Computed values

PBEsol on HSE06 geometries gives a Zr–Zn defect pair (Zr_Al–Zn_Al) in aluminium nitride (charge +1, spin 1/2, about Cs symmetry, nucleus: N with 4 Al at 1.89 to 1.90 Å, 2.92 Å from the atom with the most spin) an isotropic ¹⁴N hfcc of 1.75 MHz, an axial part b of the ¹⁴N hyperfine interaction (A∥ = a_iso + 2b) of 2.72 MHz, a quadrupolar coupling constant CQ for nitrogen-14 of 0.33 MHz and a site spin magnetisation (Voronoi-cell integration) of 0.052 electrons.
HSE06 hybrid DFT predicts that a Si–B defect pair (Si_N–B_Si) in β-trisilicon tetranitride in P63/m, No. 176 (charge +1, spin 1/2, on the N site with 3 Si at a mean 1.73 Å, about C1 symmetry, nucleus: N with 1 B at 1.55 Å and 2 Si at 1.74 to 1.75 Å, 2.54 Å from the atom with the most spin) has an isotropic ¹⁴N hfcc of 22.0 MHz, an axial part b of the ¹⁴N hyperfine interaction (A∥ = a_iso + 2b) of 6.32 MHz, a quadrupolar coupling constant CQ for nitrogen-14 of -1.99 MHz, a quadrupole asymmetry parameter of 0.47, a site spin magnetisation (Voronoi-cell integration) of 0.120 electrons and a s-projected spin magnetization within the atom's PAW sphere of 0.008 electrons.
DD-PBE0 on HSE06 geometries gives a Sc–Mn defect pair (Sc_Ga–Mn_Ga) in gallium mononitride (charge +1, spin 3/2, about Cs symmetry, nucleus: N with 1 Mn at 1.96 Å and 3 Ga at 1.97 to 1.98 Å, 1.96 Å from the atom with the most spin) an isotropic ¹⁴N hfcc of 7.63 MHz, an axial part b of the ¹⁴N hyperfine interaction (A∥ = a_iso + 2b) of 1.69 MHz, a quadrupolar coupling constant CQ for nitrogen-14 of -1.37 MHz and a site spin magnetisation (Voronoi-cell integration) of 0.087 electrons.
PBEsol on HSE06 geometries gives a Cr atom occupying a B lattice site in boron nitride in F-43m, No. 216 (charge 0, spin 3/2, about C2v symmetry, nucleus: N with 3 B at 1.49 to 1.53 Å and 1 Cr at 1.81 Å, 1.81 Å from the atom with the most spin, mean of 2 alike) an isotropic ¹⁴N hfcc of -1.81 MHz, an axial part b of the ¹⁴N hyperfine interaction (A∥ = a_iso + 2b) of 1.13 MHz, a quadrupolar coupling constant CQ for nitrogen-14 of -2.18 MHz and a site spin magnetisation (Voronoi-cell integration) of 0.068 electrons.
r2SCAN on HSE06 geometries gives a P–F defect pair (P_Si–F_O) in sinoite (disilicon dinitride oxide) (charge -1, spin 1/2, about C1 symmetry, nucleus: N with 2 Si at 1.66 to 1.67 Å and 1 P at 2.13 Å, 2.13 Å from the atom with the most spin) (remark: this charge is never the stable one; in a test radical the isotropic part was over 25% off the all-electron value) an isotropic ¹⁴N hfcc of 63.6 MHz and an axial part b of the ¹⁴N hyperfine interaction (A∥ = a_iso + 2b) of 5.48 MHz.